DFT results

We ran DFT (r2SCAN) on an Al/AlP (001) Schottky junction and found that its interface energy is 1.08 J/m². We ran DFT (r2SCAN) on an ErS/SiGe (110) Schottky junction and found that its interface energy is 0.42 J/m². We ran DFT (r2SCAN) on a La₃Sn₇/ZnSe (001) Schottky junction and found that its interface energy is -0.70 J/m². We ran DFT (r2SCAN) on an Ag/ZnTe (001) Schottky junction and found that its interface energy is 0.60 J/m².